We ran r2SCAN+U+rVV10 on VCl2F2 (P2/c) and found that its μ_0M_s is 0.12 T. When Mn2Pt5Zn (Pbam) is calculated with r2SCAN meta-GGA, the μ_0M_s is 0.88 T and the spin polarization at the Fermi level is 19 %. When La2Co4Ge3P (P4mm) is calculated with r2SCAN meta-GGA, the μ_0M_s is 0.23 T and the spin polarization at the Fermi level is 13 %. We ran r2SCAN meta-GGA on YTiS3 (Pnma) and found that its μ_0M_s is 0.12 T and its spin polarization at the Fermi level is 100 %. When Ba4Ir (Fdd2) is calculated with r2SCAN meta-GGA, the μ_0M_s is 0.033 T and the spin polarization at the Fermi level is 1 %. When Fe4NiIrSi2 (P-4m2) is calculated with r2SCAN meta-GGA, the μ_0M_s is 1.34 T and the spin polarization at the Fermi level is 14 %. We ran r2SCAN meta-GGA on V6MnNi (Pm-3) and found that its μ_0M_s is 0.009 T and its spin polarization at the Fermi level is 31 %. We ran r2SCAN meta-GGA on Ti5Co6Al (Immm) and found that its μ_0M_s is 0.36 T and its spin polarization at the Fermi level is 80 %. When Fe3Ga (Immm) is calculated with r2SCAN meta-GGA, the μ_0M_s is 1.82 T and the spin polarization at the Fermi level is -35 %. We ran r2SCAN+U on EuNi2V2O8 (R-3) and found that its μ_0M_s is 0.54 T. When CrRuF6 (R-3) is calculated with r2SCAN+U, the μ_0M_s is 0.24 T. When K2HgNpO6 (C2/m) is calculated with r2SCAN meta-GGA, the μ_0M_s is 0.057 T and the spin polarization at the Fermi level is 39 %. When VFe2Co (P4/mmm) is calculated with r2SCAN meta-GGA, the μ_0M_s is 1.24 T and the spin polarization at the Fermi level is -24 %. We ran r2SCAN meta-GGA on Cu6VWSe8 (F-43m) and found that its μ_0M_s is 0.033 T. When La5Ag2Sn (I4/mcm) is calculated with r2SCAN meta-GGA, the μ_0M_s is 0.053 T and the spin polarization at the Fermi level is -2 %. When MgNi4Rh (F-43m) is calculated with r2SCAN meta-GGA, the μ_0M_s is 0.51 T and the spin polarization at the Fermi level is -74 %. When NaMgUCl6 (P-31c) is calculated with r2SCAN+U, the μ_0M_s is 0.14 T. We ran r2SCAN meta-GGA on La6InSi2 (Immm) and found that its μ_0M_s is 0.030 T and its spin polarization at the Fermi level is 6 %. When Ce2CdZnAs2O2 (P-4m2) is calculated with r2SCAN meta-GGA, the μ_0M_s is 0.15 T. We ran r2SCAN meta-GGA on TiFeCoZn (P-4m2) and found that its μ_0M_s is 0.050 T and its spin polarization at the Fermi level is 10 %. When V5Cr5P6 (Amm2) is calculated with r2SCAN meta-GGA, the μ_0M_s is 0.59 T and the spin polarization at the Fermi level is 11 %. We ran r2SCAN meta-GGA on Ti2MnPt3 (P4/mmm) and found that its μ_0M_s is 0.17 T and its spin polarization at the Fermi level is 12 %. We ran r2SCAN+rVV10 on CsAgScCl6 (C2) and found that its μ_0M_s is 0.040 T. We ran r2SCAN meta-GGA on Yb5Sn3 (P63/mcm) and found that its μ_0M_s is 0.045 T and its spin polarization at the Fermi level is -51 %. When Zr6CoNi (I4/mmm) is calculated with r2SCAN meta-GGA, the μ_0M_s is 0.034 T and the spin polarization at the Fermi level is -4 %. We ran r2SCAN meta-GGA on RbYbO2 (R-3m) and found that its μ_0M_s is 0.18 T. We ran r2SCAN meta-GGA on YCo5Ga7 (Imm2) and found that its μ_0M_s is 0.41 T and its spin polarization at the Fermi level is -34 %. When Sc2PtSi2 (C2/m) is calculated with r2SCAN meta-GGA, the μ_0M_s is 0.070 T and the spin polarization at the Fermi level is 37 %. When Ba5GaRh2O11 (Pnma) is calculated with r2SCAN meta-GGA, the μ_0M_s is 0.11 T. We ran r2SCAN meta-GGA on FePt8Ga2 (C2/m) and found that its μ_0M_s is 0.29 T and its spin polarization at the Fermi level is -16 %. When CrFe5 (Cmmm) is calculated with r2SCAN meta-GGA, the μ_0M_s is 1.70 T and the spin polarization at the Fermi level is -5 %. We ran r2SCAN meta-GGA on RbLi2SnF8 (P-1) and found that its μ_0M_s is 0.067 T.